Computed values

We ran DFT (r2SCAN) on BeZnGe2N4 (space group No. 40) and found that its volume is 10.3 Å³ per atom.
When BaSbSe2F (space group No. 14) is calculated with r2SCAN+rVV10 (remark: doubtful: differences from other cells or methods may come from unequal k-meshes, smearings or other settings), the electron effective mass is 0.41 m_0.
When the (11-20) SrAgCu surface (space group No. 187) (11.2 Å film) is calculated with hybrid DFT (HSE06), the vacuum work function is 3.00 eV.
We ran DFT (r2SCAN) on MoAu5 (space group Amm2) and found that its DOS within ~0.4 eV of EF is 0.474 states/eV per atom, its spin polarisation near the Fermi level is 14.11 % and its maximum spin magnetic moment on a single atom is 1.109 μB.
We ran r2SCAN+rVV10 on the (110) surface of CoPS (space group Pmn21) (13.3 Å film) and found that its IP is 5.12 eV.
We ran optPBE-vdW on the (110) Ru2Pt2NiAl5 surface (space group No. 123) (8.6 Å film) and found that its theoretical band gap is 0.00 eV.
We ran MACE-MPA-0 (machine-learned potential) on Ga substituting for As in HfCo4As2 (space group P42/mnm) (1 in 8) and found that its substitutional energy is 0.48 eV.
When neutral interstitial H in Ti4MnSe8 (space group No. 119) (26-atom cell, from the pure elements) is calculated with PET-OMat-S (machine-learned potential), the energy of formation is 0.41 eV.
When Cd6SeTe5 (space group P3m1) is calculated with DFT (r2SCAN), the length of lattice vector a is 4.586 Å and the cell parameter along the c axis is 22.52 Å.
When the (0001) surface of KCaBr3 (space group R-3) (14.3 Å film) is calculated with hybrid DFT (HSE06), the theoretical direct band gap is 5.659 eV.
When the (100) RhPdAs surface (space group No. 129) (5.8 Å film) is calculated with DFT (r2SCAN), the theoretical band gap is 0.00 eV.
We ran PBEsol+DMFT on a neutral vacancy on the Hf sublattice (site 2 of 2) in Hf3TaFe4 (space group No. 123) (32-atom cell) and found that its largest screened d-shell local moment in the paramagnetic phase is 0.466 μB and its largest instantaneous d-electron local moment is 1.774 μB.